Computed values

At the HSE06 on r2SCAN geometries level, an O vacancy holding one H (charge 0; as H on metal; the missing O was bonded to 3 Ga; nearest metals Ga at 1.8 Å, Ga at 2.1 Å, Ga at 2.3 Å, Ga at 3.2 Å and Ga at 3.3 Å) in amorphous In-Ga oxide (In:Ga = 1:5) (remark: not checked against measurements; a learned potential made the glass; it may ionize in a larger cell; this form is never the stable one in HSE06) shows an overall ESR hyperfine broadening from In, Ga and H nuclei (standard deviation σ) of 309.8 mT, an overall ESR hyperfine broadening from In, Ga and H nuclei (standard deviation σ, single dominant nucleus excluded) of 28.7 mT and a spin delocalization (participation ratio, fraction of the ~180-atom cell) of 0.037.
According to PBEsol, Si-doped monoclinic HfO₂ (P21/c) with 6.25% of cation sites substituted (clamped to the polar phase's (001) plane at +2% biaxial strain, in its own lowest orientation, one quasi-random Hf30Si2O64 cell) (remark: not checked against measurements) has a pseudocubic short-axis length of 5.087 angstrom, an intermediate-length cell edge in the pseudocubic setting of 5.095 angstrom and a max(apc, bpc, cpc) of 5.370 angstrom.
According to PBE0-D3(BJ)/SMD//B3LYP-D4, Si-Br bond cleavage in SiH₂(SiH₃)-Br (cluster model of halogen-etched Si) by aqueous OH⁻ (3 further explicit waters, etchant at 1 mol/L, direct path with no adduct) (remark: this method missed its lab check; rough, as its top isn't a saddle) has a Δ‡G at 25 °C (greatest increase from the reactants or any preceding local minimum) of 33.5 kJ mol⁻¹ and a log10 of the Eyring rate constant per bond (s⁻¹) at 25 °C and 1 M etchant of 6.9.
At the ωB97M-V/C-PCM//B3LYP-D4 level, the aqueous cleavage of the Si-H bond of Si-H on the dimer of a nine-atom cage cut from Si(100) and capped with H (a cluster model of silicon) by OH⁻ (3 further explicit waters, etchant at 1 mol/L, associative path) (remark: this method missed its lab check; the change with temperature is unreliable) shows a log10 of the Eyring rate constant per bond (s⁻¹) at 80 °C and 1 M etchant of 1.2.
At the DD-PBE0 on HSE06 geometries level, a Mn_Hf center in monoclinic hafnium oxide (charge +1, spin 2, about C1 symmetry) (remark: the ground state is unsure) shows a N↑ − N↓ summed over all Hf atoms of -0.01 electrons, a N↑ − N↓ summed over all Mn atoms of 3.00 electrons and a N↑ − N↓ summed over all O atoms of 1.00 electrons.
At the r2SCAN+rVV10 level, single Al atom on defective monolayer h-BN (free-standing, single N vacancy) (where it lands from above) shows an atoms-in-molecules (AIM) charge on Al of 1.00 e, a site-projected moment of Al (Hirshfeld scheme) of 0.00 Bohr magnetons, a total magnetisation of 0 Bohr magnetons and a r_min(Al–B) of 2.12 angstrom.
According to r2SCAN, the 12 O atoms (those within 4 Å of the defect) at interstitial H (charge -1; as H on metal; nearest metals Zn at 1.7 Å, Ga at 1.7 Å, Zn at 2.9 Å, Zn at 3.0 Å and In at 3.3 Å) in amorphous 1:1:2 indium-gallium-zinc oxide (remark: not checked against measurements; a learned potential made the glass; usually not the lowest form at this charge; includes a lasting rearrangement of the glass; without the cell's charged background, about 0.2 eV higher per unit of positive charge) has a mean O 1s ΔBE (initial state, same atoms, defective minus defect-free) of -0.14 eV.
According to PBE0-D3(BJ)//ωB97X-D3(BJ), the gas-phase ion-pair formation e⁻ + GeMe2(OH)2 → GeMe(OH)2⁺ + CH3⁻ + e⁻ (remark: not checked against measurements) has a thermodynamic threshold (T = 0 K) of 10.34 eV.